Formula; Space group; System; Theory; Remark; Result
SiCl3F adspecies on the Si termination of Mo5Si3(110); -; -; rev-vdW-DF2; -; "ΔE_ZPE upon adsorption 0.02 eV; Bader net charge Q_ads -0.05 e; adsorption-induced work function change at a coverage of one adsorbate per 1.01 nm² 0.08 eV; ω_max of the adsorbate (harmonic) 899 cm⁻¹"
MgO; Fm-3m; C on O's site, charge -2, no free-carrier scattering; PBEsol (partly with r²SCAN force constants) + T-matrix and Boltzmann transport; "the same calculation in r2SCAN missed its lab check on dopants that give free carriers; the defect's scattering is probably a little low"; critical defect density nc for a 10% loss of lattice thermal conductivity (LTC) at room temperature 5.2e+19 cm^-3
perovskite (SrTiO3)_4 containing 1 substitutional Hf at Ti positions; -; (001) film clamped to the lattice of LaNiO3, space group P4; DFT-PBEsol; "not checked against measurements; for one orientation of the dopants"; "E(strained) − E(stress-free) 115.1 meV per formula unit; mean in-plane stress (positive for tension) -10.1 GPa; applied biaxial strain (positive for tension) -3.71 %"
Si(111), with one Br on each top Si atom; -; "etch step (*Si)2SiBr2 + HBr(g) → (*Si)SiBr3 + *SiH (HBr breaking the Si-Si back bond; once the site has reacted with 1 HBr), 1.15 nm² cell"; r²SCAN+rVV10; "this method missed its lab check on barriers; a barrierless path may exist; a higher saddle may lie on the way; includes the strain of a crowded layer; other bonds change too; the saddle covers only a later part of the step"; "intrinsic barrier from the adsorbed state 0.52 eV; saddle-point energy relative to the separated reactants 0.28 eV; overall activation barrier (maximum energy increase from any state to a subsequent one) 0.52 eV"
gas-phase reaction MoOCl4 + SiH3OH → Mo(OSiH3)(OH)Cl4; -; "second reactant: a molecular model of a lone silanol, in its smallest model; surface modeled: silica"; transition-state theory with Eckart tunneling on r²SCAN-D4//ωB97X-D3(BJ) (ωB97X-V for some structures); not checked against measurements; "base-10 logarithm of the limiting high-pressure rate constant k∞ in cm³ molecule⁻¹ s⁻¹ at 100 °C -24.6; base-10 logarithm of the limiting high-pressure rate constant k∞ in cm³ molecule⁻¹ s⁻¹ at 200 °C -22.6; base-10 logarithm of the limiting high-pressure rate constant k∞ in cm³ molecule⁻¹ s⁻¹ at 300 °C -21.1; base-10 logarithm of the limiting high-pressure rate constant k∞ in cm³ molecule⁻¹ s⁻¹ at 400 °C -20.1"
m-hafnium oxide; -; interstitial Cu (Cu(i)) diffusion, path: the lowest for long-range travel within one plane, charge +1; DFT-r2SCAN; not checked against measurements; "lowest principal value of the migration dipole tensor, P_saddle − ⟨P_ground⟩ with the ground state averaged over its orientations (positive when it dilates the lattice) -2.1 eV; intermediate principal component of the activation elastic dipole, saddle point minus orientation-averaged ground state (positive if it expands the crystal) 13.9 eV; highest principal value of the activation elastic dipole tensor (saddle point minus orientation-averaged ground state, positive for expansion) 17.7 eV"
AlCl3 adsorbed on zinc-blende ZnS(110), with one H2S for each top Zn, a third of them split into SH and H; -; coverage 0.82 per nm², intact; ωB97M-V//r²SCAN+rVV10; "not checked against measurements; counts from the monomer, though the vapour can be largely dimers"; adsorption energy (negative if bound) -1.68 eV
nitrogen incorporated in place of oxygen in an amorphous oxide of In, Ga and Zn in the atomic ratio 2:3:1; -; at an O site originally bonded to Ga at 1.88 Å, Ga at 2.02 Å, Zn at 2.12 Å, In at 2.22 Å, Fermi level at the conduction band minimum, against ½N2 and ½O2; DD-PBE0; "a learned potential made the glass; not checked against measurements, and a related check on crystals missed; a single hole may be bound too weakly; one site in one model"; energy required to form the defect in charge state 0 4.83 eV
bare NiAl(110); -; "reaction [C6H6N]* + Hf(NMe2)4 → NMe2* + [C6H6N]Hf(NMe2)3 (Hf(NMe2)4 = tetrakis(dimethylamido)hafnium) at a full inhibitor layer of aniline (bound by aniline → C6H6N* + ½ H2; 4.3 per nm²), less one molecule per cell,, 0.92 nm² cell, gas at 10 Pa"; transition-state theory on rev-vdW-DF2//r²SCAN+rVV10; "not checked against measurements; crowded by its periodic images; from a constrained structure, not a true saddle; with estimated vibrations"; "log10(net TOF / s⁻¹) at 150 °C, without competing reactions -23.8; log10(net TOF / s⁻¹) at 250 °C, without competing reactions -20.5; log10(net TOF / s⁻¹) at 350 °C, without competing reactions -18.3"
the reaction CH2C* → CH2* + C* on Si-terminated C49-TiSi2(021) (axes a < c < b); -; -; rev-vdW-DF2; this method missed its lab check; energy barrier for the surface reaction from the adsorbed initial state 1.00 eV
HfBr4 adsorbed on amorphous SiO2 with 4.1 Si-CH3 per nm²; -; coverage 0.69 per nm², intact; r²SCAN+rVV10; one small patch, and a learned potential made the glass; "shortest interfacial Hf-O bond, adsorbate Hf to substrate O 2.35 Å; largest-magnitude change in Br-Hf bond length on adsorption (signed) 0.110 Å"
OH-terminated α-Al2O3(0001) with a bridging-OH coverage of 15.3 per nm²; -; "reaction O-AlMe2* + H2O2 → O-AlMe(OMe)* + H2O (oxidant's insertion; following O-H* + AlMe3 → O-AlMe2* + CH4; the grafted Al is bonded to one O and one OH of the surface), 1.37 nm² cell"; r²SCAN+rVV10; -; "change in activation energy on including ZPE, with the adsorbed state as the initial state -0.07 eV; zero-point energy correction to the transition-state energy relative to the separated reactants 0.02 eV; ZPE shift of the initial-state adsorption energy (before reaction) 0.08 eV; ΔZPE of reaction (separated reactants → separated products) 0.04 eV"
gas-phase dissociative electron attachment e⁻ + RhCp(C4H6) → RhCp⁻ + 1,3-C4H6; -; ligand: butadiene; B2GP-PLYP-D3(BJ)//ωB97X-D3(BJ); not checked against measurements; Eth (thermochemical, 0 K) 3.14 eV
Ni(CH3N(CH3)CH2CHN(CH3)CH3) adsorbed on Ni/Si-terminated NiSi(010) (axes b < a < c); -; -; rev-vdW-DF2; this method missed its lab check; formation energy w.r.t. Ni(s) + CH4(g) + NH3(g) + H2(g) 3.88 eV
gas-phase reaction AlMe2(OH) → AlMe(OH) + Me; -; -; ωB97M(2)//PBE0-D3(BJ); not checked against measurements; bond dissociation enthalpy at 298 K 349.4 kJ mol⁻¹
additional beryllium atom in the amorphous Al2O3 matrix; -; Fermi level at mid-gap; HSE06 on r²SCAN geometries; "not checked against measurements; a learned potential made the glass"; preferred charge state 2 e
an O vacancy with added N near the interface of amorphous Al2O3 on amorphous In3GaZn2O8; -; 2.6 Å into the amorphous In3GaZn2O8 from interface 1; DFT-HSE06; one site in one model; "net magnetic moment (spin only) in charge state +3 2 Bohr magnetons; shortest bond distance from the N atom, to a neighbouring O, charge state +3 1.228 Å; intrinsic atomic orbital charge, N atom, q = +3 -0.13 e; largest atomic Hirshfeld spin population, on N, charge state +3 1.00 Bohr magnetons"
gaseous SiMe2(NEtMe); -; name: (ethylmethylamido)dimethylsilicon; ωB97X-D3(BJ); -; "distance from the silicon centre to a ligand carbon atom 1.885 Å; distance between the silicon and nitrogen atoms 1.732 Å; θ(C–Si–C) 109 °; C-Si-N bond angle 109 °"
zinc-blende BP; F-43m; interstitial Si, charge +2, no free-carrier scattering, 1e20 defects/cm³; r²SCAN + T-matrix and Boltzmann transport; this method missed its lab check on dopants that give free carriers; "mean phonon-defect scattering rate τ⁻¹ at a frequency of 1.5 THz 0.10 ns⁻¹; mean phonon-defect scattering rate τ⁻¹ at a frequency of 2 THz 0.35 ns⁻¹; mean phonon-defect scattering rate τ⁻¹ at a frequency of 3 THz 2.2 ns⁻¹; mean phonon-defect scattering rate τ⁻¹ at a frequency of 4 THz 10 ns⁻¹; mean phonon-defect scattering rate τ⁻¹ at a frequency of 6 THz 230 ns⁻¹; mean phonon-defect scattering rate τ⁻¹ at a frequency of 8 THz 140 ns⁻¹"
amorphous mixed oxide of indium, gallium and zinc in the atomic proportions 2:1:2; -; "In atom (bonded to 6 O; 3.41 Å from the defect) at interstitial H (charge +1; as a hydroxyl; nearest metals In at 2.6 Å, In at 2.7 Å, Zn at 2.7 Å, Zn at 2.8 Å and Zn at 3.0 Å)"; LAK on r²SCAN geometries; "such values missed their lab check, which had only other elements; a learned potential made the glass"; C_Q (e²qQ/h) of ¹¹⁵In 157 MHz
gaseous GaMe3; -; name: trimethylgallium (TMGa); ωB97X-D3(BJ); -; "q_Hirshfeld(Ga) 0.52 e; charge per CH3 ligand (Hirshfeld) -0.17 e"
the gas-phase dissociative ionization e⁻ + AlH(tBu) → AlH + tBu⁺ + 2 e⁻; -; -; B2GP-PLYP-D3(BJ)//ωB97X-D3(BJ); not checked against measurements; Eth (thermochemical, 0 K) 8.14 eV
Rh–Ag pair (neutral atoms, isolated); -; lowest electronic state found, relative to the separate atoms; scalar-relativistic ωB97M-V; not checked against measurements; "E_int at R = 0.8 Å 574.0 eV; E_int at R = 0.9 Å 344.7 eV; E_int at R = 1 Å 215.6 eV; E_int at R = 1.1 Å 139.0 eV; E_int at R = 1.2 Å 90.28 eV; E_int at R = 1.3 Å 58.50 eV"
AlFI/CoAl(110) with mixed Al/Co termination; -; -; rev-vdW-DF2; "a bond is so stretched that an adsorbate may be little more than its pieces; some starts fell apart, so it may be short-lived"; "Bader net charge Q_ads 0.43 e; adsorption-induced work function change at a coverage of one adsorbate per 0.91 nm² 0.17 eV; ω_max of the adsorbate (harmonic) 822 cm⁻¹"